Simulation summary

We ran r2SCAN on Cd2SnPbGe2P2As2 in P1 (+1.6% biaxial strain in the (100) plane, other dimensions held) and found that its mean distance to the nearest neighbour is 2.544 Å, its shortest distance from P to its first shell of neighbours is 2.433 Å and its longest distance from P to its first shell of neighbours is 2.737 Å. When orthorhombic ZrHf3C4 in No. 47 (with the lattice vectors of ZrNb3C4) is calculated with PBEsol, the mean distance to the nearest neighbour is 2.245 Å and the mean distance from the Hf site to its 6 nearest neighbours is 2.248 Å. We ran HSE06 on monoclinic Sr6AgN in No. 12 and found that its density of states within about 0.2 eV of the Fermi level is 0.662 states/eV per atom, its shear modulus (Hill average) is 8.91 GPa, its Young's modulus (Hill average) is 22.86 GPa, its Poisson's ratio (Hill average) is 0.282, its longitudinal speed of sound in a polycrystal is 2.986 km/s and its transverse speed of sound in a polycrystal is 1.644 km/s. We ran HSE06 on orthorhombic LaBr2I in No. 63 (remark: doubtful: it relaxed to a cell whose proportions differ from the given one's by over 8%) and found that its formation energy is -2.14 eV per atom.